Computed values

compound, space group, system, theory, remark, heat of formation [eV/atom], observed
HgMnSeTe, #156, -, SevenNet-0 (machine-learned potential), not the ground state, -0.20, -
ZnO, #216, -, SevenNet-0 (machine-learned potential), -, -1.46, "ZnO (zincite, P63mc): formation enthalpy = -348.28 kJ/mol, or -1.8048 eV/atom (298 K)"
Mo3Nb3C5N, #157, -, SevenNet-l3i5 (machine-learned potential), -, -0.07, -
ZrCo2Si2, #139, -, PET-OMat-S (machine-learned potential), -, -0.80, -
Pd4Te3S5, #146, -, MACE-MPA-0 (machine-learned potential), -, -0.22, -
In2Al8P5Sb2As3, Cm, -, r2SCAN meta-GGA, -, -0.51, -
In3NPAs, #156, -, MACE-MPA-0 (machine-learned potential), -, 0.01, -
TiV3O8, P2/m, -, GGA-PBEsol, -, -2.62, -
ZrO2, #29, -, GGA-PBE, -, -3.44, "ZrO2 (baddeleyite, P21/c): formation enthalpy = -1100.6 kJ/mol"
cotunnite SrF2, -, -, PET-MAD-S 1.6 (machine-learned potential), -, -4.24, SrF2 (Fm-3m): formation enthalpy = -1214.6 kJ/mol (298 K)
InGaSbBi, #160, -, PBE+D3, doubtful: it includes the strain energy of another functional's geometry, 0.00, -
In2Fe9GeC3, #164, -, GGA-PBE, doubtful: it includes the strain energy of another functional's geometry, 0.11, -
NiTi2HfSi4, #6, -, r2SCAN meta-GGA, -, -0.53, -
MoWO6, #38, "isolated sheet, 1 layer", DFT-LDA, doubtful: it includes the strain energy of another functional's geometry, -2.24, -
Ag2SrO2, #141, -, MACE-MPA-0 (machine-learned potential), -, -1.26, -
Zn2Mg2CoO5, #44, -, GGA-PBE, -, -1.72, -
PtPdRb4C4, #12, -, DFT-LDA, doubtful: it includes the strain energy of another functional's geometry, 0.03, -
Ti2NiCoO6, #146, -, r²SCAN+rVV10, not the ground state; doubtful: it includes the strain energy of another functional's geometry, -2.52, -
MgCd2ZnS4, P3m1, -, MACE-MPA-0 (machine-learned potential), -, -0.86, -
ZrTiN2, R-3m, -, PET-OMat-S (machine-learned potential), -, -1.75, -
PtZrSi, #62, -, MACE-MPA-0 (machine-learned potential), -, -1.17, -
BaSrTiSnO6, Pmmm, -, GGA-PBE, -, -2.66, -
MgCdZn2SeS3, Cm, -, DFT-LDA, -, -0.91, -
Ge3Si3N8, R-3m, -, DFT-LDA, -, -0.95, -
MoTaW2Ge2Si6, #107, -, DFT-LDA, doubtful: it includes the strain energy of another functional's geometry, -0.38, -
SnSi5, #156, -, MACE-MPA-0 (machine-learned potential), -, 0.10, -
Y3Ag3PbSi2, P-6, -, DFT-LDA, doubtful: it includes the strain energy of another functional's geometry, -0.59, -
SnGeSb2SeTe4, #8, -, r2SCAN meta-GGA, -, -0.11, -
MgSiP2, #33, -, PET-OMAD-S (machine-learned potential), -, -0.41, -
HfNCl, Pmmn, "sheet, 1 layer", r²SCAN+rVV10, doubtful: it includes the strain energy of another functional's geometry, -2.19, -
Nb3TaBi2Ge4Sb2, #107, -, r2SCAN meta-GGA, doubtful: it includes the strain energy of another functional's geometry, -0.20, -
MnP-type NiSi, -, -, DFT-LDA, doubtful: it includes the strain energy of another functional's geometry, -0.58, formation enthalpy = -20.5 kcal/mol (298 K)